Within PBEsol, PdSb<sub>2</sub>Ti<sub>5</sub> (I4/mcm) is found to have an electronic DOS in a window of about ±0.4 eV centered on the Fermi energy of 1.206 states/eV per atom, a G<sub>H</sub> of 40.72 GPa, a VRH-averaged elastic modulus E of 111.0 GPa, a C<sub>11</sub> of 244.7 GPa, a C<sub>12</sub> of 101.8 GPa and a C<sub>13</sub> of 74.39 GPa.
Within HSE06, a neutral V<sub>Al</sub> center (next to 2 Ag, 8 Al and 2 Cu) in AgAl<sub>9</sub>CuTi (P4mm) (24-atom cell) is found to have an electronic DOS in a window of about ±0.4 eV centered on the Fermi energy of 0.329 states/eV per atom.
La3Ni4Ga2 (C2/m) was studied in r2SCAN+SOC, where its electronic DOS in a window of about ±0.4 eV centered on the Fermi energy equals 0.752 states/eV per atom.
Al<sub>3</sub>Hf<sub>12</sub>Zr (P4/mmm) was studied in MGGAC, where its electronic DOS in a window of about ±0.4 eV centered on the Fermi energy equals 0.926 states/eV per atom.
Within r2SCAN-L, Ga<sub>3</sub>Mg<sub>3</sub>Zr<sub>2</sub> (Pmmm) is found to have an electronic DOS in a window of about ±0.4 eV centered on the Fermi energy of 0.349 states/eV per atom.
A neutral C<sub>i</sub> center in BaIr (P6<sub>3</sub>/mmc) (32-atom cell) was studied in r2SCAN (remark: doubtful), where its electronic DOS in a window of about ±0.4 eV centered on the Fermi energy equals 0.533 states/eV per atom.
Within PBEsol, a Cu<sub>Mn</sub> center (next to 2 Co, 4 Fe and 6 Mn) in CoFeMn<sub>2</sub> (Pmm2) (1 in 16) (remark: doubtful) is found to have an electronic DOS in a window of about ±0.4 eV centered on the Fermi energy of 1.212 states/eV per atom, a spin polarisation in the vicinity of the Fermi level of 2.68 %, a total magnetic moment per cell of 1.211 μB and a maximum atom-resolved spin moment of 0.976 μB.
Within SG4, Ba<sub>6</sub>NPd (C2/m) is found to have an electronic DOS in a window of about ±0.4 eV centered on the Fermi energy of 1.056 states/eV per atom.
Within PBEsol, a neutral Ga-on-Pd antisite in MgPd2Ga (P4/mmm) (32-atom cell) is found to have an electronic DOS in a window of about ±0.4 eV centered on the Fermi energy of 0.369 states/eV per atom.
Within PBEsol, IrNdSi<sub>3</sub> (I4mm) is found to have an electronic DOS in a window of about ±0.4 eV centered on the Fermi energy of 1.291 states/eV per atom, a spin polarisation in the vicinity of the Fermi level of 77.55 % and a maximum atom-resolved spin moment of 3.163 μB.
Ta substituting for Ti (site 2 of 2) in Ti3CrC4 (R-3m) (1 in 12) was studied in PBEsol (remark: doubtful: the cells may differ in a second way, such as a distortion that only some of them made, so their differences needn't come from the stated change), where its electronic DOS in a window of about ±0.4 eV centered on the Fermi energy equals 0.344 states/eV per atom, its total magnetic moment per cell equals 0.000 μB and its maximum atom-resolved spin moment equals 0.000 μB.
Lu8C3N (R-3m) was studied in PBEsol, where its electronic DOS in a window of about ±0.4 eV centered on the Fermi energy equals 0.635 states/eV per atom.